DFT results

We ran transition-state theory on HSE06-D3(BJ)//r²SCAN+rVV10 with a CCSD(T) cluster correction on the etch step (*O)3SiCl + HF(g) + NH3(g) → (*O)3SiF + HCl(g) + NH3(g) (HF replacing Cl, with NH3 as the proton's relay) on Cl-terminated α-cristobalite SiO<sub>2</sub>(101) (4.9 Cl nm⁻²) (supercell cross-section 1.63 nm²) (remark: r2SCAN+rVV10 missed its lab check on barriers; the products lie above the transition state) and found that its log10 of the rate constant in s⁻¹ for reaction from the adsorbed state at 25 °C is 4.3, its log10 of the rate constant in s⁻¹ for reaction from the adsorbed state at 250 °C is 7.0 and its log10 of the rate constant in s⁻¹ for reaction from the adsorbed state at 600 °C is 8.4.